Calculated properties

With DD-PBE0 on HSE06 geometries, we obtain for W on In's site next to Zn on Ga's site in InGaZnO4 [P2/m] (Ga and Zn ordered in rows, charge +1, spin 1/2, on the In site with 6 O at a mean 2.19 Å, about C1 symmetry, nucleus: W with 6 O at 1.87 to 2.07 Å, part of the defect and with the most spin) (remark: transition-metal guests' couplings missed their lab check; the orbital term is left out, and may be large; the isotropic part lacks core polarization) an axial ¹⁸³W hyperfine coupling b (A∥ = a + 2b) of -34.5 MHz.
With DD-PBE0 on HSE06 geometries, we obtain for a pair made of the H interstitial and a W-on-Hf substitution in hafnium zirconate [Pc] (polar orthorhombic phase, Hf and Zr in alternate (001) planes, charge -2, spin 1/2, about C1 symmetry, nucleus: W with 1 H at 1.71 Å, 6 O at 2.06 to 2.29 Å and 1 Zr at 2.91 Å, part of the defect and with the most spin) (remark: transition-metal guests' couplings missed their lab check; the orbital term is left out, and may be large; the isotropic part lacks core polarization) an axial ¹⁸³W hyperfine coupling b (A∥ = a + 2b) of 23.5 MHz.
Calculations on C on O's site next to W on Hf's site in monoclinic HfO2 [P21/c] (charge -1, spin 1/2, on the O site with 4 Hf at a mean 2.20 Å, about C1 symmetry, nucleus: W with 1 C at 1.85 Å and 6 O at 2.00 to 2.71 Å, part of the defect and with the most spin) with DD-PBE0 on HSE06 geometries (remark: transition-metal guests' couplings missed their lab check; the orbital term is left out, and may be large; the isotropic part lacks core polarization) yield an axial ¹⁸³W hyperfine coupling b (A∥ = a + 2b) of -34.1 MHz.
Calculations on the W interstitial in gallium mononitride (charge +2, spin 1, about Cs symmetry, nucleus: W with 4 N at 1.96 to 2.54 Å and 1 Ga at 2.38 Å, part of the defect and with the most spin) with PBEsol on HSE06 geometries (remark: transition-metal guests' couplings missed their lab check; the orbital term is left out, and may be large; the isotropic part lacks core polarization) yield an axial ¹⁸³W hyperfine coupling b (A∥ = a + 2b) of 14.5 MHz.